Compound, Case, Functional, Remark, "O-vacancy filling reaction energy vs. ½F2 (q_empty = 0, q_filled = +1, E_F at CBM, favorable below zero) [eV]", "O-vacancy filling reaction energy vs. ½F2 (q_empty = +2, q_filled = +1, E_F at CBM, favorable below zero) [eV]"
amorphous InGaZnO4 with one O atom replaced by F, mean over sites, HISS, a learned potential made the glass; not checked against measurements, -4.53, -5.23